DFT results

Calculations on K2AuMnCl6 (P-3m1) with PBE yield an E_form of -1.18 eV/atom.
Calculations on trigonal Al1 In1 N2 (P3m1) with MACE-MPA-0+D3(BJ) (machine-learned potential) yield an E_form of -0.70 eV/atom.